{"formula": "Nb2WMoS8", "sg": "No. 156", "xc": "GFN1-xTB (tight binding)", "remark": "doubtful: it relaxed to a cell whose proportions differ from the given one's by over 8%", "DOS within ~0.4 eV of E_F [states/eV per atom]": 0.478}
{"formula": "Sn9Si7", "sg": "No. 35", "case": "-0.8% biaxial strain in the (001) plane", "xc": "DFT-LDA", "DOS within ~0.4 eV of E_F [states/eV per atom]": 0.090}
{"formula": "WMo2ReS8", "sg": "Cm", "case": "-3% uniaxial strain along [010]", "xc": "PBE+D3(BJ)", "DOS within ~0.4 eV of E_F [states/eV per atom]": 0.212, "strain energy E_s [meV per atom]": 10.20, "axial stress under uniaxial loading (tensile positive) [GPa]": -6.562}
{"formula": "Ta5Ge3", "sg": "No. 140", "case": "+1% uniaxial strain along [110], other dimensions held", "xc": "DFT (PBE)", "DOS within ~0.4 eV of E_F [states/eV per atom]": 0.391, "strain energy E_s [meV per atom]": 1.798, "axial stress under uniaxial loading (tensile positive) [GPa]": 3.334}
{"formula": "HfTa3Cr2C6", "sg": "C2", "case": "spins alternating (001) planes", "xc": "DFT (PBEsol)", "DOS within ~0.4 eV of E_F [states/eV per atom]": 0.439, "maximum spin magnetic moment on a single atom [μ_B]": 1.822, "total energy with respect to the ferromagnetically initialized calculation [meV per Cr atom]": 46.87}
{"formula": "MoCo2", "sg": "No. 194", "xc": "WC", "DOS within ~0.4 eV of E_F [states/eV per atom]": 1.529}
{"formula": "W3Mo5N8", "sg": "No. 8", "case": "-2% biaxial strain in the (001) plane", "xc": "r2SCAN meta-GGA", "DOS within ~0.4 eV of E_F [states/eV per atom]": 0.377, "strain energy E_s [meV per atom]": 15.24, "average in-plane stress (tensile positive) [GPa]": -11.61}
{"formula": "FeNi2O4", "sg": "No. 227", "case": "-0.8% biaxial strain in the (001) plane", "xc": "DFT (PBEsol)", "remark": "doubtful", "DOS within ~0.4 eV of E_F [states/eV per atom]": 0.811}
{"formula": "cobalt pentlandite (Co9S8)", "case": "-1% uniaxial strain along [001]", "xc": "DFT-LDA", "DOS within ~0.4 eV of E_F [states/eV per atom]": 0.375, "strain energy E_s [meV per atom]": 0.949, "axial stress under uniaxial loading (tensile positive) [GPa]": -2.431}
{"formula": "CoWP", "sg": "No. 62", "xc": "DFT-LDA", "DOS within ~0.4 eV of E_F [states/eV per atom]": 0.607}
{"formula": "HfZr3Ti2N6", "sg": "No. 38", "case": "-3% biaxial strain in the (001) plane", "xc": "DFT (PBE)", "remark": "doubtful", "DOS within ~0.4 eV of E_F [states/eV per atom]": 0.346}
{"formula": "antiperovskite MgCCo3", "case": "spins ferromagnetic", "xc": "DFT (PBEsol)", "DOS within ~0.4 eV of E_F [states/eV per atom]": 0.906, "spin polarization near the Fermi level [%]": -27.78, "maximum spin magnetic moment on a single atom [μ_B]": 0.387}